Compound  Symmetry  System  Functional  Result
rocksalt cadmium(II) oxide  -  -  DFT-LDA  shear modulus (Hill average) 51.20 GPa; Young's modulus (Hill average) 139.1 GPa; elastic constant C11 240.2 GPa; elastic constant C12 124.6 GPa; elastic constant C44 47.21 GPa; Poisson's ratio (Hill average) 0.358
Fe3Co10Pd  P3m1, no. 156  -  DFT (PBEsol)  formation energy 0.1 eV/atom
Ge3SnO8  C2/m, no. 12  -  DFT (PBEsol)  volume 10 Å³/atom
Y2ScInN4  C2/m, no. 12  -  PET-MAD-S 1.6 (machine-learned potential)  bulk modulus 168 GPa
In3Ga5N4As4  P3m1, no. 156  -  PET-MAD-S 1.6 (machine-learned potential)  lowest optical phonon at the zone centre (negative if imaginary) 28.89 cm⁻¹
Ba4MgZnAs4  I222, no. 23  -  PET-OMat-S (machine-learned potential)  shear modulus (Hill average) 17.79 GPa; Young's modulus (Hill average) 45.81 GPa; Poisson's ratio (Hill average) 0.287; longitudinal speed of sound in a polycrystal 3.502 km/s; transverse speed of sound in a polycrystal 1.914 km/s; elastic Debye temperature 199.9 K
ZnSn3O4  I4mm, no. 107  under uniaxial strain of +2% in the [001] direction  PBE+D3(BJ)  hole mass (harmonic mean over directions) 1.147 m_e; energy relative to the unstrained cell 0.420 meV/atom; uniaxial stress, positive in tension 0.630 GPa
In2Ga2SeTe3  Fmm2, no. 42  under uniaxial strain of +1.5% in the [010] direction  DFT (PBE)  longest distance from Te to its first shell of neighbours 2.685 Å; mean transverse strain -0.297 %